Calculated properties

crystal	space group	functional	net magnetic moment μ [μB/atom]
HfMg2N6Zr3	#12	PBEsol	0.00